Simulation summary

MgLa2FeO6 (No. 148); PBEsol; lowest optical phonon frequency at Γ (imaginary shown as negative) 51.29 cm⁻¹
CaRhGeSi2 (No. 107); PBEsol; formation energy -0.66 eV/atom
zincblende MgSe; r2SCAN (remark: without LO-TO splitting); highest-frequency Γ mode without LO–TO splitting 272 cm⁻¹
CdZn4SeTe4 (R3m); HISS; stiffness matrix element C13 30.54 GPa; stiffness matrix element C33 99.65 GPa; stiffness matrix element C44 20.94 GPa; isotropic Poisson ratio (VRH) 0.298; speed of sound (longitudinal, polycrystalline) 3.857 km/s; v_t (polycrystal) 2.070 km/s
AlVPd2 (P4/mmm); mBEEF; cell volume per atom 13.9 Å3/atom
CoBi (P63/mmc), on the lattice of CoSb; LDA (remark: without LO-TO splitting); highest-frequency Γ mode without LO–TO splitting 302 cm⁻¹
Al4BAs3Sb2 (No. 160), at 1 GPa; PBEsol; cell volume per atom 23.1 Å3/atom
Mo6IrPt (No. 123); r2SCAN; resistivity ρ at 300 K 21.1 μΩ cm
CrMo2Os6Si3 (Immm); r2SCAN; cell volume per atom 13.7 Å3/atom
CuO (F-43m), -1.2% uniaxial strain along [110]; LDA; average DOS within approximately ±0.2 eV of the Fermi level 1.112 states/eV per atom; mean Fermi speed 2.937 10⁵ m/s; E(ε) − E(0) 0.255 meV atom⁻¹; uniaxial stress (tension positive) -0.606 GPa
AcCuTeO6 (No. 149), applied [11-20]–[0001] shear of +2.4%; MACE-MPA-0 (machine-learned potential); lowest optical phonon frequency at Γ (imaginary shown as negative) 85.63 cm⁻¹
Cd5SnS4Se2 (P-3m1); PET-OMAD-S (machine-learned potential); stiffness matrix element C44 34.89 GPa; isotropic Poisson ratio (VRH) 0.312; speed of sound (longitudinal, polycrystalline) 4.196 km/s; v_t (polycrystal) 2.195 km/s; Debye temperature from elastic constants 264.1 K
L12 CrPd3; RPA@PBEsol (remark: not the ground state; doubtful: it includes the strain energy of another functional's geometry); formation energy -0.11 eV/atom
TaPt (P4/nmm), +1.5% biaxial strain in the (100) plane; EAM (force field); E(ε) − E(0) 2.457 meV atom⁻¹; average in-plane stress (tensile positive) 1.474 GPa
Ta2WV2C5 (No. 156); PBEsol; cell volume per atom 10.2 Å3/atom
LiTlCl2 (No. 63), under biaxial strain of -3% in the (010) plane; CHGNet 0.3.0 (machine-learned potential); cell volume per atom 26.3 Å3/atom
SrZn2TeO6 (No. 148); MACE-MPA-0+D3(BJ) (machine-learned potential); lowest optical phonon frequency at Γ (imaginary shown as negative) 100.5 cm⁻¹
MgZnInSn (No. 156); r2SCAN+SOC; cell volume per atom 24.0 Å3/atom
Ba2ZrPbO6 (No. 225); PBEsol (remark: doubtful: the cell and its end members may not have kept one structure); ΔH_mix relative to BaZrO3 (Pm-3m) and BaPbO3 (Pm-3m) -19.31 meV atom⁻¹
K2NaAs (No. 216); LDA; cell volume per atom 26.5 Å3/atom
ordered In0.6Ga0.4P (No. 160); HSE06; theoretical bandgap energy 1.38 eV
HfZrNbN3 (No. 186); r2SCAN; cell volume per atom 11.4 Å3/atom
RbLiTeCl6 (No. 149); HSE06; theoretical min. direct gap 3.957 eV
BaSrPb2O6 (Imm2); PBEsol+D3(BJ); formation energy -1.98 eV/atom